Computed values

HISS gives a missing gallium atom with 2 added H near the interface of amorphous HfO2 on amorphous InGa3Zn2O8 (d_int = 3.0 Å (in a-InGa3Zn2O8, from interface #1)) (remark: one site in one model; includes a wider rearrangement of the stack; the passivant doesn't stay bonded at the defect; an unsure charge correction; not checked against measurements) a total detachment energy of 2 H to free atoms, Fermi level at midgap of amorphous InGa3Zn2O8 of 9.25 eV.

hybrid DFT (HSE06) gives O vacancy decorated with 2 H atoms near the amorphous SiO2/amorphous InGaZnO4 interface (d_int = 1.6 Å (in a-SiO2, from interface #1)) (remark: one site in one model; includes a wider rearrangement of the stack; not checked against measurements) a total energy gain from adding 2 free H atoms, charge state 0 throughout of 4.97 eV.

HISS gives O vacancy decorated with 2 H atoms near the amorphous Al2O3/amorphous InGa3Zn2O8 interface (d_int = 2.6 Å (in a-InGa3Zn2O8, from interface #1)) (remark: one site in one model; includes a wider rearrangement of the stack; a lower structure may be missing; not checked against measurements) a total energy gain from adding 2 free H atoms, charge state +2 throughout of 6.69 eV.

DFT (r2SCAN) gives O vacancy decorated with 2 H atoms near the amorphous Al2O3/amorphous In3GaZn2O8 interface (d_int = 5.2 Å (in a-Al2O3, from interface #1)) (remark: one site in one model; not checked against measurements) a total energy gain from adding 2 free H atoms, charge state +1 throughout of 4.05 eV and a total energy gain from adding 2 free H atoms, charge state 0 throughout of 5.73 eV.

DFT (r2SCAN) predicts that an O vacancy with added 2 H near the interface of amorphous HfO2 on amorphous In2O3 (6.5 Å into the amorphous In2O3 from interface 1) (remark: one site in one model; a lower structure may be missing; the passivant doesn't stay bonded at the defect; a nearby site is lower; a lower state of another sort isn't counted; includes a wider rearrangement of the stack; an unsure charge correction; not checked against measurements) has a binding energy of 2 H relative to free atoms (positive = bound), with the Fermi level at the valence band maximum of amorphous In2O3 of 10.19 eV, a total detachment energy of 2 H to free atoms, Fermi level at midgap of amorphous In2O3 of 9.06 eV and a total detachment energy of 2 H to free atoms, Fermi level at the conduction band edge of amorphous In2O3 of 7.94 eV.

hybrid DFT (HSE06) predicts that O vacancy decorated with 2 H atoms near the amorphous Al2O3/amorphous InGaZn4O7 interface (d_int = 0.2 Å (in a-Al2O3, from interface #1)) (remark: one site in one model; a nearby site is lower; a lower state of another sort isn't counted; a lower structure may be missing; the passivant doesn't stay bonded at the defect; not checked against measurements) has a binding energy of 2 H relative to free atoms (positive = bound), with the Fermi level at the valence band maximum of amorphous InGaZn4O7 of 8.51 eV and a total detachment energy of 2 H to free atoms, Fermi level at midgap of amorphous InGaZn4O7 of 6.04 eV.

DFT (r2SCAN) gives O vacancy decorated with 2 H atoms near the amorphous Al2O3/amorphous SiO2 interface (d_int = 0.6 Å (in a-Al2O3, from interface #1)) (remark: one site in one model; includes a wider rearrangement of the stack; not checked against measurements) a total energy gain from adding 2 free H atoms, charge state +1 throughout of 4.26 eV.

DFT (r2SCAN) gives O vacancy decorated with 2 H atoms near the amorphous Al2O3/amorphous InGaZnO4 interface (d_int = 1.4 Å (in a-Al2O3, from interface #2)) (remark: one site in one model; a nearby site is lower; a lower state of another sort isn't counted; a lower structure may be missing; the passivant doesn't stay bonded at the defect; includes a wider rearrangement of the stack; an unsure charge correction; not checked against measurements) a binding energy of 2 H relative to free atoms (positive = bound), with the Fermi level at the valence band maximum of amorphous InGaZnO4 of 8.63 eV, a total detachment energy of 2 H to free atoms, Fermi level at midgap of amorphous InGaZnO4 of 7.12 eV and a total detachment energy of 2 H to free atoms, Fermi level at the conduction band edge of amorphous InGaZnO4 of 5.61 eV.

HISS predicts that a V_O–2H complex near the a-Al2O3/bixbyite In2O3(001) interface (located in bixbyite-type In2O3 at a distance of 7.3 Å from interface 1) (remark: one site in one model; not checked against measurements) has a total energy gain from adding 2 free H atoms, charge state +2 throughout of 4.97 eV and a binding energy (positive if bound) relative to 2 free H atoms (Fermi level at the CBM of bixbyite In2O3) of 4.61 eV.

DFT (r2SCAN) predicts that O vacancy decorated with 2 H atoms near the amorphous HfO2/amorphous In3GaZn2O8 interface (d_int = 0.5 Å (in a-In3GaZn2O8, from interface #2)) (remark: one site in one model; the defect moves or rebonds away from this site; a lower structure may be missing; not checked against measurements) has a total energy gain from adding 2 free H atoms, charge state +2 throughout of 4.56 eV.

DFT (r2SCAN) predicts that a Si vacancy with added 2 H near the interface of SiO2 on 4H-SiC(11-20) (2.3 Å from interface 1, 4H-SiC side) (remark: one site in one model; the defect moves or rebonds away from this site; not checked against measurements) has a total energy gain from adding 2 free H atoms, charge state -1 throughout of 8.06 eV and a binding energy (positive if bound) relative to 2 free H atoms (Fermi level at mid-gap of 4H-SiC) of 7.36 eV.